First-principles data

HSE06 predicts that free-standing hexagonal BN monolayer with one N atom replaced by Si (remark: such sites, shapes and spins missed their lab check) has a total spin moment, charge state +1 of 0.0 μB, a nearest-neighbor Si–B distance in charge state +1 of 2.00 Å, a Bader net charge on silicon in charge state +1 of 0.86 e, a total spin moment, charge state 0 of 1 μB, a nearest-neighbor Si–B distance in charge state 0 of 1.95 Å and a Bader net charge on silicon in charge state 0 of 1.68 e.